Ta [Im-3m], Ge migration by the vacancy mechanism, path: the lowest for long-range travel, on Ta's site, paired with a vacancy of Ta by RPBE (remark: the same calculation in PBEsol missed its lab check) -> migration volume (positive if pressure raises the barrier) 0.6 Å³, slope of the migration barrier with tensile biaxial strain in the (110) plane (minimum over orientations) -46 meV/%, slope of the migration barrier with tensile biaxial strain in the (110) plane (maximum over orientations) 42 meV/%, slope of the migration barrier with tensile strain under uniaxial stress along [100] (minimum over orientations) -6 meV/%, slope of the migration barrier with tensile strain under uniaxial stress along [100] (maximum over orientations) 6 meV/%
alpha-alumina [R-3c], platinum hopping between interstitial positions, path: the lowest for long-range travel, charge +2 by DFT-PBEsol (remark: a change of spin could lower the barrier; a rival form or path lies close; not checked against measurements) -> migration volume (positive if pressure raises the barrier) 6.4 Å³